PBEsol predicts that tetragonal CdPb2SSe2 in I4mm, #107 has a formation energy of -0.50 eV/atom. r2SCAN+D3(BJ) predicts that monoclinic HgCa2Br6 in C2/m, #12 has a formation energy of -1.90 eV/atom. r2SCAN+rVV10 predicts that monoclinic CoTeI in C2/m, #12 has a formation energy of -0.29 eV/atom. PBEsol predicts that orthorhombic ordered Zn0.75Cd0.25Se in Amm2, #38 has a formation energy of -0.58 eV/atom.